Compound; Space group; Case; Functional; Frequency below which heat is carried in 100 nm grains (50%) [cm-1]; Frequency below which heat is carried in 100 nm grains (90%) [cm-1]
InHg2CuS4; Pmn21; temp. 300 K; DFT-r2SCAN; 49; 103
zinc hexafluorogermanate; P-31c; temp. 600 K; DFT-r2SCAN; 68; 230
double perovskite MnCoY2O6; -; temp. 600 K; r2SCAN+U; 85; 280
Ca4BiNTe; Cmcm; at 300 K; r2SCAN+rVV10; 52; 284